Calculated properties

| formula | symmetry | method | result |
|---|---|---|---|
| TiY₂N₂ | P6₃/mmc | r2SCAN | formation energy per atom -1.3 eV/atom |
| InAuTi₂ | I4/mmm | PBEsol | bulk modulus B 136 GPa |